First-principles data

With DFT-PBEsol, we obtain for the (100) surface of RbGdTe4 [P4/nbm] (10.1 Å film) an avg. NN distance rNN of 3.002 Å, a film thickness (nucleus to nucleus) of 8.752 Å and a minimum interatomic distance of 2.801 Å.
Calculations on Sn2In6Mg(11-20) surface [P-3m1] (10.3 Å thick film) with DFT-PBEsol yield an avg. NN distance rNN of 3.134 Å, a film thickness (nucleus to nucleus) of 7.859 Å and a minimum interatomic distance of 3.047 Å.
With DFT-PBEsol, we obtain for Sc4O(110) surface [Cmce] (5.6 Å thick film) an avg. NN distance rNN of 2.177 Å, a film thickness (nucleus to nucleus) of 4.259 Å and a minimum interatomic distance of 1.996 Å.
With hybrid DFT (HSE06), we obtain for TiCaF6(110) surface [Fm-3m] (11.6 Å thick film) an avg. NN distance rNN of 1.908 Å, a film thickness (nucleus to nucleus) of 11.61 Å and a minimum interatomic distance of 1.769 Å.
Calculations on the (100) surface of Ta3Pd [Cmmm] (5.2 Å film) with DFT (r2SCAN) yield an avg. NN distance rNN of 2.678 Å, a film thickness (nucleus to nucleus) of 3.618 Å and a minimum interatomic distance of 2.649 Å.
With r2SCAN+D3(BJ), we obtain for a sheet of PtSSe [P-3m1] (1 layer) an avg. NN distance rNN of 2.437 Å, a vertical distance between the top and bottom atoms of 2.575 Å and a cell length a of 3.605 Å.
Calculations on NbTlNa2O4(100) surface [I-42m] (8.8 Å thick film) with DFT-PBEsol yield an avg. NN distance rNN of 2.057 Å, a film thickness (nucleus to nucleus) of 7.784 Å and a minimum interatomic distance of 1.812 Å.
With DFT (r2SCAN), we obtain for the (11-20) surface of SrHfP2 [R3m] (7.6 Å film) an avg. NN distance rNN of 2.619 Å, a film thickness (nucleus to nucleus) of 6.247 Å and a minimum interatomic distance of 2.450 Å.
With DFT-PBEsol, we obtain for ScGe2(100) surface [Cmcm] (5.8 Å thick film) an avg. NN distance rNN of 2.683 Å, a film thickness (nucleus to nucleus) of 4.337 Å and a minimum interatomic distance of 2.598 Å.
With hybrid DFT (HSE06), we obtain for the (010) surface of CaP4 [P21/c] (12.9 Å film) an avg. NN distance rNN of 2.280 Å, a film thickness (nucleus to nucleus) of 11.15 Å and a minimum interatomic distance of 2.006 Å.
With hybrid DFT (HSE06), we obtain for Bi2ZnO4(010) surface [C2/m] (6.8 Å thick film) an avg. NN distance rNN of 2.009 Å, a film thickness (nucleus to nucleus) of 4.982 Å and a minimum interatomic distance of 1.906 Å.
With DFT-PBEsol, we obtain for the (11-20) surface of KPrO2 [R-3m] (3.6 Å film) an avg. NN distance rNN of 2.233 Å, a film thickness (nucleus to nucleus) of 2.069 Å and a minimum interatomic distance of 2.115 Å.
With DFT (r2SCAN), we obtain for Mo5W4Ta(101) surface [P4/mmm] (6.2 Å thick film) an avg. NN distance rNN of 2.576 Å, a film thickness (nucleus to nucleus) of 5.322 Å and a minimum interatomic distance of 2.541 Å.
Calculations on LiSbS(010) surface [P2_1/m] (10.9 Å thick film) with DFT (r2SCAN) yield an avg. NN distance rNN of 2.425 Å, a film thickness (nucleus to nucleus) of 8.873 Å and a minimum interatomic distance of 2.386 Å.
Calculations on a (001) film of TiTaSn (about 7 Å thick, with Al for the outermost Sn) with DFT-PBEsol yield an avg. NN distance rNN of 2.794 Å, a vertical distance between the top and bottom atoms of 4.205 Å and a substituent–host NN distance in the slab of 2.794 Å.
With hybrid DFT (HSE06), we obtain for the (100) surface plane of imiterite (HgAg2S2) [P2_1/c] (11.6 Å thick film) an avg. NN distance rNN of 2.433 Å, a film thickness (nucleus to nucleus) of 9.779 Å and a minimum interatomic distance of 2.350 Å.
With DFT-PBEsol, we obtain for Cd3LiCsO4(010) surface [Cm] (3.7 Å thick film) an avg. NN distance rNN of 2.067 Å, a film thickness (nucleus to nucleus) of 4.989 Å and a minimum interatomic distance of 1.867 Å.
Calculations on a 2D slab of TiBr2 [C2/m] (4L) with r2SCAN+D3(BJ) yield an avg. NN distance rNN of 2.589 Å, a vertical distance between the top and bottom atoms of 23.91 Å and an average spacing between neighboring layers of 6.709 Å.
Calculations on a sheet of LiO2Cl [P42/ncm] (1 layer) with HSE06+D3 yield an avg. NN distance rNN of 1.651 Å, a vertical distance between the top and bottom atoms of 3.865 Å and a cell length a of 4.559 Å.
Calculations on a 2D slab of PtNbS2Se2 [Pm] (5L) with r2SCAN+D3(BJ) yield an avg. NN distance rNN of 2.457 Å, a vertical distance between the top and bottom atoms of 27.12 Å and an average spacing between neighboring layers of 5.942 Å.
With DFT (r2SCAN), we obtain for AlPd2(100) surface [Pnma] (10.8 Å thick film) an avg. NN distance rNN of 2.549 Å, a film thickness (nucleus to nucleus) of 10.05 Å and a minimum interatomic distance of 2.507 Å.
Calculations on a slab model of the (101) surface of Ti2La3N6 (thickness: approx. 8 Å, indexing: ordered cell, substitution: Zr for outermost Ti) with DFT-PBEsol yield an avg. NN distance rNN of 2.125 Å, a vertical distance between the top and bottom atoms of 7.598 Å and a substituent–host NN distance in the slab of 2.055 Å.
Calculations on CuAg3Co3(11-20) surface [R3m] (5.3 Å thick film) with DFT-PBEsol yield an avg. NN distance rNN of 2.442 Å, a film thickness (nucleus to nucleus) of 4.287 Å and a minimum interatomic distance of 2.235 Å.
With DFT-PBEsol, we obtain for a slab model of the (10-10) surface of Sn2In3PtY3 (thickness: approx. 13 Å, indexing: ordered cell, substitution: Ge for outermost Sn) an avg. NN distance rNN of 2.848 Å, a vertical distance between the top and bottom atoms of 11.10 Å and a substituent–host NN distance in the slab of 2.756 Å.
Calculations on Ga4CuNi2Y(11-20) surface [R-3m] (6.1 Å thick film) with DFT (r2SCAN) yield an avg. NN distance rNN of 2.467 Å, a film thickness (nucleus to nucleus) of 4.406 Å and a minimum interatomic distance of 2.370 Å.
With DFT (r2SCAN), we obtain for Pt3Co4(100) surface [I4/mmm] (6.6 Å thick film) an avg. NN distance rNN of 2.430 Å, a film thickness (nucleus to nucleus) of 5.366 Å and a minimum interatomic distance of 2.284 Å.
With DFT (r2SCAN), we obtain for Mo4W3Nb2(11-20) surface [P-3m1] (8.9 Å thick film) an avg. NN distance rNN of 2.665 Å, a film thickness (nucleus to nucleus) of 6.780 Å and a minimum interatomic distance of 2.624 Å.
Calculations on the (001) surface of ZrMoSi [Pnma] (8.2 Å film) with DFT (r2SCAN) yield an avg. NN distance rNN of 2.586 Å, a film thickness (nucleus to nucleus) of 6.580 Å and a minimum interatomic distance of 2.503 Å.
Calculations on OsRb2Cl4Br2(101) surface [I4/mmm] (11.6 Å thick film) with DFT (r2SCAN) yield an avg. NN distance rNN of 2.630 Å, a film thickness (nucleus to nucleus) of 8.994 Å and a minimum interatomic distance of 2.336 Å.
Calculations on Ga2Ta3Zr(110) surface [Fmm2] (4.5 Å thick film) with DFT (r2SCAN) yield an avg. NN distance rNN of 2.656 Å, a film thickness (nucleus to nucleus) of 3.016 Å and a minimum interatomic distance of 2.590 Å.
Calculations on the (0001) surface of Pd2TeSe6 [P-31m] (9.7 Å film) with DFT-PBEsol yield an avg. NN distance rNN of 2.560 Å, a film thickness (nucleus to nucleus) of 7.495 Å and a minimum interatomic distance of 2.512 Å.
Calculations on the (110) surface of Hf2Pt2GaBi [I-42d] (8.9 Å film) with DFT (r2SCAN) yield an avg. NN distance rNN of 2.626 Å, a film thickness (nucleus to nucleus) of 7.481 Å and a minimum interatomic distance of 2.582 Å.